At the r2SCAN meta-GGA level, Ag2TeI4 (I4/m) shows an a-axis length of 8.203 Å, a unit-cell edge length c of 7.765 Å, a density of 5.409 g cm⁻³ and a nearest-neighbor distance averaged over all atoms of 2.889 Å. According to optPBE-vdW, As2Se3 (R-3m) (+3.6% biaxial strain in the (0001) plane, other dimensions held) has a calculated direct band gap of 0.311 eV. In the lab, unstrained As2Se3 (phase not stated) shows a smallest direct gap of 2.0 eV (single crystal, 300 K, optical absorption). At the PET-OMAD-S (machine-learned potential) level, Pb1 Si3 (#115) shows a volume per atom of 24 Å³ per atom. According to GFN1-xTB (tight binding), ordered AlP0.6As0.4 (#119) (remark: without LO-TO splitting) has a highest-frequency Γ mode without LO–TO splitting of 425 1/cm. At the PET-OMAD-S (machine-learned potential) level, Ag5Cu3 (P4/mmm) shows a second-order elastic constant C44 of 61.74 GPa, a VRH Poisson's ratio of 0.356, a longitudinal wave speed c_L in a polycrystal of 4.180 km s⁻¹, an aggregate shear-wave velocity V_S of 1.978 km s⁻¹ and a Debye temperature derived from elastic moduli of 270.7 K. At the HSE06 hybrid DFT level, ordered Hf0.5Ti0.5Ru (#225) (+2.4% equibiaxial strain in (001), other strain components zero) shows an electronic DOS in a window of about ±0.2 eV centered on the Fermi energy of 0.163 states/eV per atom, an energy difference ΔE with respect to the unstrained lattice of 28.98 meV/atom and a mean in-plane stress σ_∥ (positive = tensile) of 11.86 GPa. At the DFT (PBEsol) level, epsilon-Cu3Sn (Pmmn) (+3% shear strain between [010] and [100]) shows an electronic DOS in a window of about ±0.2 eV centered on the Fermi energy of 0.266 states/eV per atom, an energy difference ΔE with respect to the unstrained lattice of 2.506 meV/atom and a shearing stress (τ) of 1.884 GPa. According to PET-MAD-S 1.6 (machine-learned potential), Ga1 Li1 Pt1 Zr1 (#216) (+1.5% (001) biaxial strain) has a volume per atom of 16 Å³ per atom. At the MS-PBEl level, Cr1 H6 Mg1 (#148) shows a total magnetic moment per atom of 0.3 Bohr magnetons per atom. According to mBEEF, Al3 As2 N1 (#119) (+0.75% strain applied along the [110] axis) has a calculated direct band gap of 0.721 eV. At the r2SCAN meta-GGA level, Ag1 In1 Se2 (#166) (-0.75% (11-20) biaxial strain) shows a lowest zone-centre optic mode frequency (negative when imaginary) of 36.10 1/cm. According to WC, Cr2Co (Fd-3m) (-0.5% biaxial strain in the (111) plane) has a calculated band gap of 0.0 eV.